DFT results

cubic TiAuIn (F-43m, no. 216)
functional: LDA
E_f: -0.28 eV atom⁻¹

tetragonal WCu2Ag (P4/mmm, no. 123)
functional: r2SCAN
E_f: 0.27 eV atom⁻¹

Au3BiTe4 (C2/m)
functional: TM
remark: doubtful: it includes the strain energy of another functional's geometry
E_f: -0.02 eV atom⁻¹

trigonal ordered Hg0.5Zn0.5Se0.5Te0.5 (P3m1, no. 156)
functional: PBEsol
E_f: -0.31 eV atom⁻¹

In7N2P4As (R3m)
functional: LDA
remark: doubtful: it includes the strain energy of another functional's geometry
E_f: -0.06 eV atom⁻¹

InAl2GaO6 (Cm)
functional: SevenNet-0 (machine-learned potential)
E_f: -2.35 eV atom⁻¹

tetragonal MgIn2GeN4 (I-42m, no. 121)
functional: r2SCAN
remark: doubtful: two programs disagree under PBEsol
E_f: -0.38 eV atom⁻¹

BaAuSn (Imm2)
functional: HSE06
remark: doubtful: it includes the strain energy of another functional's geometry
E_f: -0.76 eV atom⁻¹

perovskite MgGeO3 (Pnma)
functional: r2SCAN+rVV10
E_f: -2.32 eV atom⁻¹
measured: MgGeO3 (phase not stated): formation enthalpy = -1208.3 kJ/mol, or -2.5046 eV/atom (298 K)

hexagonal RbVI3 (P6_3/mmc, no. 194)
functional: PBEsol
remark: not the ground state
E_f: -1.02 eV atom⁻¹

tetragonal In3Zn2Sn (P4/mmm, no. 123)
functional: PBEsol
E_f: 0.09 eV atom⁻¹

tetragonal TiTaNbC3 (P4mm, no. 99)
functional: PBEsol
E_f: -0.77 eV atom⁻¹

rhombohedral ZnAlAsS (R3m, no. 160)
functional: LDA
remark: doubtful: it includes the strain energy of another functional's geometry
E_f: -0.67 eV atom⁻¹

monoclinic Ta3Nb3As3SbP2 (C2, no. 5)
functional: AM05
remark: doubtful: it includes the strain energy of another functional's geometry
E_f: -0.64 eV atom⁻¹

cubic TiPH (F-43m, no. 216)
functional: MACE-MPA-0 (machine-learned potential)
E_f: -0.27 eV atom⁻¹

hexagonal WTiGe2 (P-6m2, no. 187)
functional: r2SCAN+SOC
E_f: -0.08 eV atom⁻¹

LuHTeSe (Pm)
functional: vdW-DF-cx
E_f: -0.94 eV atom⁻¹

trigonal InAl5P3N3 (P3m1, no. 156)
functional: vdW-DF-cx
E_f: -0.64 eV atom⁻¹

scheelite lutetium orthoniobate (I4_1/a, no. 88)
functional: HSE06
E_f: -3.26 eV atom⁻¹

tetragonal Pb2Zn2BiSbF2 (P4mm, no. 99)
functional: r2SCAN+rVV10+SOC
E_f: -0.84 eV atom⁻¹

rhombohedral ordered Sr1.75Ca0.25P (R3m, no. 160)
functional: r2SCAN+D3(BJ)
E_f: -1.01 eV atom⁻¹

monoclinic ordered CdS0.25Te0.75 (Cm, no. 8)
functional: PET-OMat-S (machine-learned potential)
E_f: -0.49 eV atom⁻¹

tetragonal KCaSb (P4/nmm, no. 129)
functional: HSE06
E_f: -0.90 eV atom⁻¹

orthorhombic ordered GaSBr0.5I0.5 (Pmm2, no. 25)
functional: r2SCAN+D3(BJ)
E_f: -0.79 eV atom⁻¹